DFT results

DFT (r2SCAN) gives Sr3Pt8Au [R3m] an interband imaginary permittivity ε″ at 0.5 eV of 50, an interband imaginary permittivity ε″ at 0.75 eV of 42, an interband imaginary permittivity ε″ at 1 eV of 31, an interband imaginary permittivity ε″ at 1.25 eV of 25, an interband imaginary permittivity ε″ at 1.5 eV of 33 and an interband imaginary permittivity ε″ at 2 eV of 19.

DFT (r2SCAN) gives SrPd3Au9 [#12] a calculated band gap with SOC of 0.00 eV.

DFT (r2SCAN) predicts that ScIr2Zn [#123] has a scandium 3d occupation number per atom of 2.0, an occupied Sc 3d band center relative to the Fermi level of -2.74 eV, an iridium 5d occupation number per atom of 8.2, an occupied Ir 5d band center relative to the Fermi level of -2.36 eV, a zinc 3d occupation number per atom of 9.9 and an occupied Zn 3d band center relative to the Fermi level of -6.96 eV.

r2SCAN+U predicts that Cu2Mn3Cr(PO4)6 [#1] has a DOS effective mass m_d* of the conduction band of 4.7 m_0, an effective DOS N_c (T = 300 K) of 2.6e+20 per cm³, an energy separation to the next conduction band of the same spin of 0.14 eV, an opposite-spin CB edge relative to the overall CB minimum of 0.49 eV, a hole effective mass of 4.0 m_0 and a hole DOS effective mass of 3.3 m_0.